Relaxed structures from a DFT study of interstitial Fe in MgZnSe2 (P-4m2)

They can include metastable forms and reference structures, such as a clean host or a free molecule. Learned potentials proposed many of the starting structures, and made any amorphous part.

A periodic cell (FeMg24Se48Zn24, charge +1, atomic moments summing to 2.8 μB), relaxed in r2SCAN+rVV10:
97
Lattice="0 8.1612 11.6317 8.1612 -12.2419 0 8.1612 12.2419 0" pbc="T T T"
Mg 8.185 -8.203 0.003
Mg 4.083 -4.088 0.002
Mg 8.164 -4.11 0.008
Mg 0.034 -0.044 -0.001
Mg 8.179 -0.039 0.005
Mg 12.265 4.066 0.006
Se 8.004 6.021 1.411
Se 8.174 -10.251 1.522
Se 8.147 -6.156 1.521
Se 8.187 -2.069 1.53
Se 4.136 -2.035 1.514
Se 12.239 -2.045 1.51
Se 4.092 2.035 1.518
Se 8.174 2.001 1.532
Se 12.256 2.027 1.524
Se 3.989 6.108 1.493
Se 12.247 6.113 1.531
Se 8.202 10.113 1.589
Zn 6.131 -6.148 2.923
Zn 10.151 -6.123 2.931
Zn 6.161 -2.045 2.926
Zn 10.21 -2.042 2.917
Zn 6.122 2.007 2.9
Zn 10.22 2.012 2.898
Zn 14.293 2.029 2.901
Zn 2.056 2.075 2.895
Zn 5.978 5.992 2.861
Zn 10.261 6.046 2.925
Fe 8.491 7.819 2.928
Zn 6.073 10.254 2.903
Zn 10.338 10.339 2.942
Se 6.206 8.128 4.226
Se 6.167 -4.1 4.289
Se 10.246 -4.082 4.297
Se 6.138 -0.016 4.3
Se 10.21 -0.009 4.298
Se 14.289 0 4.306
Se 2.064 0.076 4.328
Se 6.112 4.037 4.302
Se 2.036 4.083 4.301
Se 10.202 4.051 4.302
Se 14.285 4.055 4.294
Se 10.304 8.325 4.411
Mg 8.206 -4.091 5.817
Mg 4.113 -0.011 5.839
Mg 8.174 -0.015 5.827
Mg 12.241 -0.022 5.824
Mg 4.071 4.051 5.828
Mg 8.158 4.066 5.826
Mg 12.254 4.052 5.824
Mg 4.122 8.124 5.811
Mg 8.167 12.242 5.827
Mg 8.158 16.313 5.821
Mg 12.386 8.127 5.908
Mg 8.188 8.166 5.917
Se 8.169 -6.13 7.338
Se 8.175 -2.059 7.343
Se 8.164 2.025 7.345
Se 12.241 2.016 7.342
Se 4.103 6.1 7.337
Se 4.102 10.164 7.322
Se 8.165 14.278 7.346
Se 4.099 2.023 7.356
Se 8.17 6.094 7.363
Se 12.249 6.077 7.366
Se 8.169 10.224 7.373
Se 12.283 10.193 7.365
Zn 10.217 -2.068 8.705
Zn 6.136 2.028 8.74
Zn 10.201 2.02 8.721
Zn 2.05 6.109 8.704
Zn 6.124 6.103 8.743
Zn 10.209 6.102 8.748
Zn 14.297 6.117 8.724
Zn 6.115 10.19 8.73
Zn 10.233 10.172 8.717
Zn 6.121 14.268 8.71
Zn 10.21 14.263 8.706
Zn 6.159 -2.046 8.753
Se 6.144 -0.009 10.122
Se 10.205 -0.031 10.086
Se 2.061 4.063 10.086
Se 6.127 4.065 10.119
Se 10.195 4.058 10.107
Se 14.257 4.073 10.081
Se 2.058 8.135 10.101
Se 10.217 8.146 10.11
Se 14.312 8.141 10.123
Se 6.145 8.151 10.106
Se 6.116 12.231 10.097
Se 10.25 12.221 10.085
Mg 8.194 12.103 11.54
Mg 8.155 16.292 11.537
Mg 12.232 4.077 11.618
Mg 4.104 8.165 11.616
Mg 12.257 8.159 11.624
Mg 4.073 12.222 11.612

A periodic cell (FeMg24Se48Zn24, charge +3, atomic moments summing to 4.4 μB), relaxed in r2SCAN+rVV10:
97
Lattice="0 8.1612 11.6317 8.1612 -12.2419 0 8.1612 12.2419 0" pbc="T T T"
Mg 4.116 -4.112 0.007
Mg 8.158 -4.054 0.004
Mg 12.275 -4.051 0.007
Mg 8.154 8.129 0.006
Se 8.264 -10.205 1.433
Se 4.005 2.042 1.431
Se 8.18 -2.029 1.527
Se 12.248 -2.027 1.53
Se 8.205 2.037 1.473
Se 12.234 2.038 1.478
Se 8.181 6.103 1.528
Se 12.242 6.103 1.528
Se 8.168 -6.077 1.552
Se 4.103 -2.089 1.553
Se 4.102 6.169 1.556
Se 8.169 10.152 1.553
Zn 6.101 -6.089 2.894
Zn 10.214 -6.085 2.907
Zn 6.164 -2.079 2.905
Zn 10.212 -2.04 2.905
Zn 10.217 2.042 2.908
Zn 10.21 6.115 2.913
Zn 6.167 6.158 2.904
Zn 6.106 10.167 2.902
Zn 10.217 10.158 2.909
Zn 2.057 2.04 3.079
Zn 6.413 2.037 3.061
Zn 14.036 2.036 3.06
Se 6.129 -4.088 4.305
Se 10.213 -4.07 4.29
Se 2.055 -0.031 4.285
Se 6.116 -0.016 4.275
Se 10.215 0.002 4.271
Se 2.055 4.115 4.293
Se 6.119 4.093 4.272
Se 10.215 4.065 4.28
Se 14.317 4.096 4.271
Se 10.214 8.145 4.291
Se 6.137 8.16 4.308
Se 6.157 12.224 4.279
Mg 8.177 -4.081 5.793
Mg 4.089 0.007 5.83
Mg 8.184 -0.009 5.787
Mg 12.248 -0.009 5.786
Mg 0.011 4.086 5.825
Mg 4.099 4.084 5.822
Mg 8.178 4.076 5.798
Mg 12.255 4.075 5.795
Mg 4.087 8.165 5.795
Mg 8.184 8.153 5.813
Mg 12.243 8.152 5.812
Mg 8.182 12.25 5.831
Se 8.142 -2.041 7.329
Se 8.155 2.017 7.333
Se 12.277 2.019 7.332
Se 4.085 2.052 7.331
Se 4.119 6.141 7.346
Se 8.186 6.102 7.319
Se 12.25 6.1 7.319
Se 4.122 10.203 7.332
Se 8.184 10.199 7.317
Se 12.245 10.199 7.317
Se 8.184 14.296 7.332
Se 8.164 -6.1 7.351
Zn 10.21 -2.039 8.544
Zn 10.216 2.334 8.534
Zn 2.064 5.834 8.552
Zn 6.093 -2.04 8.701
Zn 6.106 2.065 8.712
Zn 6.18 6.092 8.711
Zn 10.218 6.143 8.698
Zn 14.258 6.092 8.709
Zn 6.175 10.204 8.7
Zn 10.213 10.201 8.703
Zn 6.162 14.308 8.713
Zn 10.216 14.254 8.714
Se 6.086 0.004 10.062
Se 2.056 4.042 10.141
Se 6.138 4.078 10.101
Se 10.217 4.115 10.134
Se 14.295 4.079 10.102
Se 6.183 8.156 10.059
Se 10.218 8.164 10.077
Se 14.25 8.155 10.06
Se 6.177 12.247 10.062
Se 10.212 12.23 10.084
Se 10.212 -0.091 10.194
Se 2.056 8.254 10.193
Mg 8.015 0.148 11.626
Mg 4.254 8.008 11.626
Mg 16.18 8.004 11.623
Mg 8.203 8.137 11.609
Mg 12.23 8.139 11.611
Fe 2.054 10.202 11.628
Mg 8.195 12.261 11.612
Mg 12.226 12.259 11.612
Mg 4.246 12.398 11.626

A periodic cell (FeMg24Se48Zn24, charge +2, atomic moments summing to 3.6 μB), relaxed in r2SCAN+rVV10:
97
Lattice="0 8.1612 11.6317 8.1612 -12.2419 0 8.1612 12.2419 0" pbc="T T T"
Mg 8.161 -4.087 0.004
Mg 8.161 0.002 0.009
Se 8.163 -10.222 1.528
Se 8.163 -6.131 1.523
Se 4.127 -2.037 1.495
Se 8.163 -2.042 1.522
Se 12.201 -2.037 1.499
Se 4.082 2.039 1.524
Se 12.242 2.039 1.524
Se 8.162 2.053 1.533
Se 4.04 6.118 1.501
Se 8.159 6.133 1.543
Se 12.286 6.119 1.499
Se 8.162 10.198 1.541
Zn 6.153 -6.13 2.923
Zn 10.172 -6.13 2.924
Zn 6.153 -2.032 2.921
Zn 10.173 -2.032 2.921
Zn 6.114 2.008 2.894
Zn 10.21 2.01 2.894
Zn 2.047 2.067 2.891
Zn 14.277 2.067 2.891
Zn 5.976 5.972 2.907
Zn 10.346 5.976 2.9
Fe 8.166 8.162 2.909
Zn 5.98 10.352 2.899
Zn 10.348 10.355 2.892
Se 6.111 -4.08 4.281
Se 10.213 -4.081 4.282
Se 2.044 0.038 4.314
Se 6.123 -0.004 4.293
Se 10.198 -0.004 4.292
Se 14.278 0.04 4.316
Se 6.12 4.037 4.314
Se 10.202 4.041 4.311
Se 2.04 4.079 4.292
Se 14.283 4.079 4.291
Se 6.131 8.165 4.267
Se 10.196 8.166 4.265
Mg 8.16 -8.155 5.814
Mg 8.161 -4.082 5.806
Mg 4.104 0.006 5.832
Mg 8.16 -0.015 5.823
Mg 12.216 0.007 5.832
Mg 4.059 4.068 5.83
Mg 8.162 4.056 5.841
Mg 12.261 4.069 5.827
Mg 8.16 12.265 5.835
Mg 4.003 8.166 5.878
Mg 12.321 8.168 5.879
Mg 8.162 8.172 5.973
Se 8.162 -6.116 7.334
Se 8.162 -2.059 7.34
Se 4.087 2.038 7.347
Se 8.162 2.023 7.345
Se 12.235 2.039 7.346
Se 4.098 6.116 7.337
Se 12.225 6.116 7.336
Se 4.093 10.207 7.345
Se 12.232 10.207 7.348
Se 8.162 14.296 7.346
Se 8.162 6.09 7.364
Se 8.163 10.248 7.376
Zn 6.129 -2.042 8.718
Zn 10.197 -2.041 8.716
Zn 6.127 2.029 8.726
Zn 10.196 2.029 8.727
Zn 2.042 6.135 8.697
Zn 6.117 6.118 8.747
Zn 10.206 6.118 8.748
Zn 14.28 6.136 8.696
Zn 6.113 10.208 8.748
Zn 10.212 10.208 8.75
Zn 6.115 14.277 8.701
Zn 10.207 14.277 8.702
Se 6.13 -0.012 10.101
Se 10.193 -0.012 10.101
Se 2.074 4.085 10.075
Se 6.133 4.073 10.1
Se 10.191 4.073 10.102
Se 14.246 4.086 10.074
Se 2.055 8.153 10.098
Se 6.136 8.167 10.104
Se 10.188 8.166 10.105
Se 14.268 8.151 10.1
Se 6.114 12.26 10.113
Se 10.208 12.26 10.114
Mg 8.159 16.328 11.47
Mg 8.162 -4.004 11.553
Mg 8.161 -0.01 11.629
Mg 4.098 4.08 11.606
Mg 12.223 4.08 11.608
Mg 4.096 8.184 11.611
Mg 12.226 8.183 11.614
Mg 4.06 12.221 11.616
Mg 8.16 12.166 11.571
Mg 12.262 12.22 11.616

A periodic cell (FeMg12Se24Zn12, charge +2, atomic moments summing to 3.7 μB), relaxed in r2SCAN+rVV10 with forces of up to 0.12 eV/Å left:
49
Lattice="-4.0806 -8.1612 -5.8158 4.0806 -8.1612 5.8158 -8.1612 4.0806 5.8158" pbc="T T T"
Zn -2.088 -10.153 -2.939
Zn -6.1 -6.101 -2.924
Se -2.123 -12.3 -1.556
Se -6.12 -8.15 -1.56
Se -2.03 -8.136 -1.545
Se -6.162 -4.067 -1.534
Se -2.049 -4.071 -1.544
Mg -4.082 -8.141 -0.059
Mg -4.103 -4.067 -0.058
Mg -0.018 -16.273 -0.019
Mg -0.014 -12.263 -0.004
Mg -8.146 -8.099 -0.035
Mg -8.187 -4.077 0.023
Mg -4.033 -12.073 0.205
Se -0.001 -14.271 1.522
Se -0.019 -10.207 1.505
Se -4.232 -6.107 1.46
Se 0.007 -6.107 1.508
Se -8.133 -2.018 1.51
Se -0.017 -2.007 1.49
Se -4.027 -10.047 1.624
Se -8.203 -6.122 1.552
Se -4.061 -2.163 1.624
Zn -2.318 -6.116 2.793
Zn 2.006 -10.225 2.863
Zn -10.18 -2.019 2.861
Zn -6.147 -2.04 2.934
Zn -1.983 -2.03 2.919
Zn -6.06 -10.173 2.989
Zn -1.972 -10.184 2.952
Zn -6.207 -6.102 2.955
Fe 0.024 -6.096 3.94
Se -6.136 -12.236 4.288
Se -6.12 -8.13 4.323
Se -1.933 -8.062 4.319
Se 1.941 -8.094 4.264
Se -1.895 -4.151 4.294
Se -6.089 -4.067 4.316
Se -6.107 0.01 4.279
Mg -4.071 -8.118 5.843
Mg -8.153 -4.137 5.772
Mg -4.026 -4.132 5.785
Mg -8.161 0.083 5.754
Mg 0.022 -8.302 6.015
Se -3.896 -2.033 7.237
Se 0.002 -6.106 7.295
Se -4.085 -6.092 7.372
Zn -5.795 -2.051 8.605
Zn -2.049 -6.108 8.731

A periodic cell (FeMg12Se24Zn12, charge +2, atomic moments summing to 3.7 μB), relaxed in r2SCAN+rVV10:
49
Lattice="-4.0806 -8.1612 -5.8158 4.0806 -8.1612 5.8158 -8.1612 4.0806 5.8158" pbc="T T T"
Zn -6.143 -6.106 -2.891
Se -1.889 -8.178 -1.673
Se -6.153 -4.054 -1.564
Se -2.111 -4.094 -1.551
Se -2.072 -12.246 -1.517
Se -6.13 -8.161 -1.431
Mg -3.88 -8.163 -0.216
Mg -0.071 -12.273 0.019
Mg 0.009 -8.152 0.015
Mg -8.138 -4.117 -0.015
Mg -4.134 -4.069 -0.021
Mg -0.105 -4.06 -0.008
Mg -0.069 -0.017 0.015
Se -8.194 -2.051 1.441
Se -0.033 -14.307 1.531
Se -0.027 -10.212 1.485
Se -4.154 -10.112 1.497
Se -8.092 -6.226 1.5
Se -4.13 -6.212 1.5
Se -0.01 -6.103 1.501
Se -4.067 -2.036 1.52
Se -0.019 -2.042 1.544
Fe -6.083 -8.153 1.76
Zn -10.204 -2.003 2.846
Zn -6.154 -1.997 2.788
Zn -2.031 -10.176 2.888
Zn 1.99 -10.212 2.901
Zn -10.212 -6.194 2.876
Zn -2.009 -6.152 2.909
Zn 1.993 -6.104 2.922
Zn -2.049 -2.057 2.936
Zn -6.125 -10.484 2.985
Zn -6.117 -5.837 2.981
Se -6.135 -8.16 4.233
Se 2.036 -8.158 4.242
Se -6.284 -0.003 4.199
Se -2.026 -8.169 4.269
Se -2.054 -4.109 4.266
Se -6.096 -3.928 4.331
Se -6.149 -12.387 4.351
Mg -4.282 -0.029 5.635
Mg 0.02 -8.156 5.797
Mg -4.031 -8.147 5.793
Mg -4.036 -4.056 5.825
Mg -0.042 -4.096 5.81
Se -4.152 -6.107 7.297
Se -0.012 -6.124 7.349
Se -4.04 -1.961 7.351
Zn -2.096 -6.158 8.627

A periodic cell (FeMg24Se48Zn24, atomic moments summing to 2.1 μB), relaxed in r2SCAN+rVV10:
97
Lattice="0 8.1612 11.6317 8.1612 -12.2419 0 8.1612 12.2419 0" pbc="T T T"
Mg 4.049 0.009 0.014
Mg 12.262 0.005 0.019
Mg 4.066 4.066 0.006
Mg 12.253 4.064 0.01
Se 8.156 -10.077 1.204
Se 8.161 -6.061 1.533
Se 4.081 -2.053 1.514
Se 12.239 -2.055 1.52
Se 8.16 -2.011 1.529
Se 8.16 2.049 1.529
Se 4.086 6.122 1.506
Se 8.158 6.119 1.511
Se 12.232 6.121 1.508
Se 8.153 10.213 1.537
Se 4.064 2.04 1.554
Se 12.256 2.037 1.556
Zn 6.099 -6.071 2.891
Zn 10.222 -6.064 2.891
Zn 6.116 -2.029 2.902
Zn 10.202 -2.027 2.905
Zn 6.118 2.033 2.901
Zn 10.201 2.034 2.903
Zn 14.301 2.142 2.925
Zn 2.02 2.156 2.923
Zn 6.119 6.084 2.891
Zn 10.197 6.087 2.892
Zn 6.088 10.102 2.923
Zn 10.223 10.107 2.904
Fe 8.17 13.008 3.03
Se 6.113 -4.053 4.29
Se 10.201 -4.05 4.294
Se 6.102 0.002 4.293
Se 10.216 0.002 4.295
Se 6.127 4.064 4.285
Se 10.189 4.065 4.285
Se 2.062 4.172 4.297
Se 14.258 4.165 4.295
Se 6.119 8.092 4.3
Se 10.195 8.097 4.294
Se 6.164 12.119 4.317
Se 10.157 12.116 4.313
Mg 8.155 -4.095 5.816
Mg 4.062 0.004 5.821
Mg 8.158 -0.007 5.805
Mg 12.256 0.005 5.82
Mg 4.093 4.103 5.811
Mg 8.157 4.088 5.815
Mg 12.223 4.103 5.808
Mg 4.075 8.158 5.822
Mg 8.158 8.154 5.825
Mg 12.235 8.159 5.815
Mg 8.159 16.281 5.776
Mg 8.162 12.225 5.902
Se 8.158 -6.152 7.318
Se 8.159 -2.046 7.332
Se 8.16 2.04 7.324
Se 4.048 2.056 7.318
Se 12.27 2.057 7.317
Se 4.092 6.123 7.348
Se 12.224 6.125 7.342
Se 4.086 10.204 7.339
Se 12.232 10.202 7.338
Se 8.158 6.119 7.354
Se 8.16 10.166 7.385
Se 8.161 14.29 7.371
Zn 6.119 -2.048 8.707
Zn 10.198 -2.045 8.707
Zn 6.098 2.054 8.679
Zn 10.221 2.055 8.68
Zn 2.035 6.106 8.697
Zn 6.12 6.127 8.737
Zn 10.199 6.127 8.734
Zn 14.28 6.107 8.695
Zn 6.113 10.188 8.742
Zn 10.207 10.189 8.743
Zn 6.121 14.28 8.741
Zn 10.198 14.28 8.745
Se 6.086 0.024 10.053
Se 10.231 0.022 10.055
Se 2.034 4.085 10.108
Se 6.122 4.073 10.095
Se 10.195 4.075 10.094
Se 14.28 4.085 10.104
Se 2.051 8.142 10.07
Se 14.259 8.143 10.071
Se 6.102 8.156 10.132
Se 10.214 8.155 10.131
Se 6.11 12.235 10.114
Se 10.21 12.234 10.116
Mg 8.157 0.206 11.491
Mg 8.155 -4.103 11.552
Mg 4.081 4.077 11.615
Mg 8.158 4.127 11.624
Mg 12.234 4.079 11.613
Mg 8.157 8.181 11.629
Mg 8.158 12.24 11.624
Mg 8.155 16.324 11.626

A periodic cell (FeMg24Se48Zn24, charge +1, atomic moments summing to 2.8 μB), relaxed in r2SCAN+rVV10:
97
Lattice="0 8.1612 11.6317 8.1612 -12.2419 0 8.1612 12.2419 0" pbc="T T T"
Mg 8.156 -8.159 0.005
Mg 4.061 -4.054 0.003
Mg 0.007 -0.012 0
Mg 12.252 0.006 0
Mg 12.243 4.102 0.002
Se 4.231 2.138 1.399
Se 8.183 -10.214 1.528
Se 8.159 -6.125 1.528
Se 8.163 -2.046 1.514
Se 12.235 -2.029 1.536
Se 8.241 2.043 1.493
Se 12.276 2.053 1.517
Se 4.081 6.142 1.524
Se 8.161 6.114 1.515
Se 12.241 6.155 1.521
Se 8.131 10.185 1.519
Se 4.042 -1.96 1.58
Zn 6.12 -6.123 2.899
Zn 10.2 -6.122 2.896
Zn 6.172 -2.096 2.906
Zn 10.2 -2.054 2.911
Fe 3.825 0.286 2.916
Zn 10.256 2.025 2.908
Zn 14.294 2.048 2.914
Zn 2.022 2.075 2.895
Zn 6.252 2.169 2.857
Zn 6.128 6.143 2.89
Zn 10.197 6.069 2.887
Zn 6.101 10.198 2.925
Zn 10.079 10.06 2.955
Se 6.05 0.032 4.236
Se 6.115 -4.088 4.297
Se 10.195 -4.093 4.286
Se 10.16 -0.012 4.287
Se 14.259 0.007 4.289
Se 2.059 4.069 4.279
Se 6.133 4.114 4.295
Se 10.213 4.055 4.286
Se 14.292 4.088 4.284
Se 10.195 8.072 4.316
Se 6.116 8.16 4.294
Se 10.118 12.091 4.397
Mg 8.167 -8.15 5.804
Mg 8.163 -4.082 5.816
Mg 8.137 0.02 5.824
Mg 12.206 -0.005 5.808
Mg 4.088 4.082 5.816
Mg 8.181 4.088 5.817
Mg 12.251 4.075 5.813
Mg 8.141 8.149 5.832
Mg 12.242 8.141 5.833
Mg 4.071 8.159 5.814
Mg 4.052 -0.023 5.922
Mg 8.041 12.26 5.906
Se 8.163 -6.118 7.335
Se 8.142 -2.029 7.321
Se 8.13 2.049 7.338
Se 12.234 2.032 7.331
Se 4.081 6.118 7.336
Se 8.167 6.114 7.348
Se 12.246 6.106 7.347
Se 4.073 10.199 7.335
Se 4.078 2.057 7.353
Se 8.163 10.191 7.354
Se 12.255 10.166 7.373
Se 8.169 14.318 7.353
Zn 6.135 -2.049 8.748
Zn 10.188 -2.03 8.695
Zn 10.187 2.053 8.698
Zn 2.04 6.123 8.707
Zn 6.123 6.104 8.709
Zn 10.207 6.114 8.728
Zn 14.286 6.116 8.721
Zn 6.112 10.199 8.712
Zn 10.202 10.2 8.741
Zn 6.113 14.298 8.707
Zn 10.206 14.299 8.741
Zn 6.111 2.045 8.751
Se 6.12 -0.002 10.113
Se 10.165 0.007 10.075
Se 2.037 4.104 10.116
Se 6.099 4.091 10.128
Se 10.195 4.072 10.105
Se 14.27 4.079 10.104
Se 6.147 8.147 10.079
Se 14.297 8.15 10.113
Se 2.025 8.171 10.085
Se 10.214 8.156 10.106
Se 6.133 12.248 10.078
Se 10.213 12.253 10.099
Mg 4.093 8.197 11.525
Mg 4.061 12.375 11.523
Mg 8.159 4.068 11.625
Mg 12.232 4.106 11.629
Mg 8.172 8.154 11.616
Mg 8.167 12.255 11.606
Mg 8.144 16.308 11.618

A periodic cell (FeMg12Se24Zn12, charge +1, atomic moments summing to 2.8 μB), relaxed in r2SCAN+rVV10:
49
Lattice="-4.0806 -8.1612 -5.8158 4.0806 -8.1612 5.8158 -8.1612 4.0806 5.8158" pbc="T T T"
Zn -6.131 -6.112 -2.969
Se -6.169 -8.152 -1.604
Se -2.024 -8.163 -1.58
Se -6.159 -4.084 -1.572
Se -2.029 -4.065 -1.581
Se -2.05 -12.209 -1.542
Mg -4.103 -8.08 -0.176
Mg -4.088 -3.872 -0.145
Mg -0.055 -12.206 0.023
Mg -4.099 -12.137 -0.045
Mg -8.174 -4.099 -0.013
Se -4.084 -5.981 1.302
Se -0.008 -14.27 1.492
Se 0 -10.162 1.508
Se -4.118 -10.039 1.542
Se -8.154 -6.149 1.496
Se -0.016 -6.11 1.506
Se -8.164 -2.092 1.538
Se -4.106 -1.96 1.494
Se -0.001 -2.034 1.496
Zn -6.135 -6.067 2.845
Zn -2.05 -6.042 2.846
Zn -2.048 -2.028 2.839
Zn -6.221 -10.287 2.913
Zn -2.004 -10.237 2.889
Zn -10.2 -6.116 2.861
Zn 2.008 -6.102 2.907
Zn -10.22 -2.038 2.877
Zn -6.125 -2.041 2.9
Fe -4.089 -7.775 2.96
Se -6.141 -12.276 4.291
Se -6.141 -8.217 4.313
Se -2.04 -8.184 4.317
Se 2.01 -8.142 4.272
Se -6.113 -4.092 4.263
Se -2.066 -4.044 4.256
Se -6.134 -0.006 4.268
Mg 4.05 -8.157 5.796
Mg -8.169 -4.055 5.78
Mg -4.09 -4.08 5.8
Mg -8.174 0.011 5.792
Mg -4.09 -0.014 5.78
Mg -4.095 -8.203 5.914
Mg 0.032 -8.041 5.852
Se -4.086 -6.11 7.324
Se -0.029 -5.994 7.322
Se -4.122 -2.041 7.324
Zn -6.116 -6.098 8.705
Zn -2.056 -6.136 8.713

A periodic cell (FeMg24Se48Zn24, charge +3, atomic moments summing to 4.4 μB), relaxed in r2SCAN+rVV10:
97
Lattice="0 8.1612 11.6317 8.1612 -12.2419 0 8.1612 12.2419 0" pbc="T T T"
Mg 8.179 -8.189 0.011
Mg 8.168 -4.097 0.012
Mg 8.173 -0.004 0.015
Se 8.178 -10.245 1.544
Se 8.175 -6.143 1.527
Se 8.174 -2.05 1.524
Se 12.202 -2.051 1.502
Se 4.145 -2.05 1.502
Se 4.095 2.03 1.528
Se 12.258 2.03 1.526
Se 8.177 2.054 1.539
Se 4.042 6.117 1.502
Se 12.308 6.12 1.505
Se 8.176 6.179 1.554
Se 8.175 10.14 1.559
Zn 6.176 -6.141 2.932
Zn 10.174 -6.141 2.93
Zn 6.174 -2.033 2.93
Zn 10.171 -2.033 2.929
Zn 6.126 1.994 2.892
Zn 10.23 1.994 2.892
Zn 2.068 2.07 2.897
Zn 14.287 2.068 2.892
Zn 5.961 5.927 2.896
Zn 10.393 5.934 2.908
Fe 8.179 8.157 2.912
Zn 5.954 10.38 2.905
Zn 10.397 10.376 2.911
Se 6.121 -4.087 4.281
Se 10.232 -4.087 4.277
Se 2.055 0.04 4.328
Se 6.142 -0.011 4.296
Se 10.205 -0.01 4.295
Se 14.294 0.04 4.325
Se 6.138 4.024 4.317
Se 10.209 4.023 4.32
Se 2.049 4.073 4.297
Se 14.296 4.071 4.295
Se 6.198 8.157 4.259
Se 10.153 8.156 4.266
Mg 8.178 -4.087 5.802
Mg 4.126 0.004 5.835
Mg 8.173 -0.019 5.83
Mg 12.221 0.004 5.829
Mg 0.01 4.079 5.817
Mg 4.073 4.056 5.828
Mg 12.273 4.052 5.83
Mg 8.173 12.26 5.848
Mg 8.172 4.043 5.854
Mg 3.991 8.161 5.905
Mg 12.377 8.162 5.927
Mg 8.175 8.163 6.069
Se 8.172 -6.119 7.328
Se 8.173 -2.067 7.339
Se 4.114 2.031 7.349
Se 4.121 6.104 7.336
Se 12.225 6.099 7.341
Se 8.174 2.009 7.355
Se 12.232 2.025 7.351
Se 8.175 6.064 7.389
Se 4.106 10.212 7.355
Se 12.252 10.214 7.366
Se 8.177 10.257 7.404
Se 8.174 14.294 7.351
Zn 6.158 -2.04 8.738
Zn 10.2 -2.045 8.719
Zn 6.146 2.025 8.738
Zn 10.2 2.021 8.739
Zn 2.055 6.134 8.679
Zn 14.293 6.131 8.684
Zn 6.116 14.269 8.683
Zn 10.231 14.272 8.683
Zn 6.125 6.107 8.763
Zn 10.221 6.102 8.769
Zn 6.115 10.204 8.763
Zn 10.236 10.203 8.766
Se 6.151 -0.015 10.111
Se 10.204 -0.024 10.105
Se 2.105 4.085 10.053
Se 6.143 4.064 10.112
Se 10.198 4.059 10.116
Se 14.238 4.081 10.055
Se 2.078 8.138 10.093
Se 14.275 8.134 10.098
Se 6.144 8.159 10.11
Se 10.204 8.157 10.112
Se 6.106 12.268 10.113
Se 10.247 12.268 10.113
Mg 8.171 16.321 11.382
Mg 8.178 -3.987 11.526
Mg 8.178 12.118 11.525
Mg 4.109 4.074 11.607
Mg 12.232 4.073 11.607
Mg 4.11 8.174 11.621
Mg 12.238 8.173 11.621
Mg 4.064 12.213 11.624
Mg 12.286 12.217 11.627

A periodic cell (FeMg12Se24Zn12, charge +1, atomic moments summing to 2.9 μB), relaxed in r2SCAN+rVV10:
49
Lattice="-4.0806 -8.1612 -5.8158 4.0806 -8.1612 5.8158 -8.1612 4.0806 5.8158" pbc="T T T"
Mg -4.084 -8.164 -5.786
Zn -2.081 -6.186 -2.906
Zn -6.114 -6.148 -2.88
Se -2.026 -12.219 -1.505
Se -6.15 -8.177 -1.507
Se -2.039 -8.156 -1.511
Se -6.127 -4.089 -1.54
Se -2.119 -3.91 -1.401
Mg -8.184 -4.209 -0.075
Mg -4.066 -12.241 0.012
Mg 0.006 -12.238 0.023
Mg -4.099 -8.176 0.002
Mg -0.003 -8.138 0.006
Mg -4.194 -4.125 0.09
Mg -0.015 -4.059 0.104
Se -7.976 -2.141 1.427
Se 0.003 -14.279 1.545
Se -4.091 -10.202 1.533
Se -0.02 -10.179 1.521
Se -8.162 -6.169 1.525
Se 0.014 -6.118 1.547
Se -3.995 -2.048 1.531
Se -4.074 -6.162 1.557
Se 0.025 -2.015 1.576
Zn -6.133 -10.187 2.88
Zn -2.058 -10.198 2.903
Zn -6.121 -6.156 2.905
Zn -10.178 -6.122 2.929
Zn -2.021 -6.125 2.924
Zn -5.974 -2.157 2.908
Fe -8.489 -0.339 2.917
Zn 1.924 -10.054 2.969
Zn -2.003 -2.067 2.958
Se -6.187 -0.025 4.244
Se -6.164 -12.227 4.279
Se -6.139 -8.184 4.289
Se -2.016 -8.165 4.283
Se 2.035 -8.072 4.339
Se -6.111 -4.135 4.317
Se -2.037 -4.111 4.325
Mg -4.072 -8.194 5.734
Mg -0.011 -8.157 5.842
Mg -4.074 -4.139 5.839
Mg -4.107 -0.048 5.822
Se -4.097 -2.082 7.331
Se -4.112 -6.213 7.415
Se 0.016 -6.12 7.355
Zn -1.988 -6.071 8.723
Zn -6.107 -1.99 8.739

A periodic cell (FeMg12Se24Zn12, charge +3, net moment 5 μB), relaxed in HSE06:
49
Lattice="-4.0806 -8.1612 -5.8158 4.0806 -8.1612 5.8158 -8.1612 4.0806 5.8158" pbc="T T T"
Zn -2.071 -10.203 -2.898
Zn -6.32 -6.145 -2.778
Zn -2.031 -6.132 -2.738
Se -6.101 -8.193 -1.557
Se -6.036 -4.085 -1.565
Se -2.095 -12.238 -1.547
Se -2.051 -8.187 -1.512
Se -2.019 -4.069 -1.519
Mg -0.17 -12.098 0.006
Mg -8.111 -8.185 -0.008
Mg -4.093 -8.165 -0.006
Mg -0.051 -8.136 0.041
Mg -7.981 -4.234 0.003
Mg -4.034 -4.13 0.012
Mg -0.012 -4.111 0.027
Mg -0.14 -0.161 -0.012
Se 0.101 -14.295 1.425
Se -8.235 -2.041 1.43
Se -4.063 -10.195 1.516
Se -0.009 -10.165 1.549
Se -4.057 -6.156 1.537
Se -0.004 -6.117 1.531
Se -0.003 -2.087 1.536
Se -4.079 -2.048 1.469
Se -8.162 -6.185 1.562
Zn -6.122 -10.197 2.741
Zn -6.092 -5.884 2.754
Zn -2.048 -10.168 2.909
Zn 2.002 -10.202 2.931
Zn -2.009 -6.095 2.924
Zn 2.014 -6.11 2.904
Zn -2.055 -2.078 2.876
Zn -5.869 -2.046 3.061
Se 2.011 -8.153 4.261
Se -2.016 -8.145 4.279
Se -6.163 -4.073 4.338
Se -2.083 -4.07 4.286
Se -6.118 -0.002 4.326
Se -6.094 -12.147 4.4
Se -6.129 -8.259 4.409
Fe -6.109 -10.204 5.825
Mg 0.007 -8.157 5.791
Mg -3.943 -7.99 5.829
Mg -4.076 -4.05 5.817
Mg -0.049 -4.03 5.771
Se 0.004 -6.084 7.29
Se -4.109 -2.031 7.343
Se -4.093 -6.046 7.394
Zn -2.017 -6.348 8.564
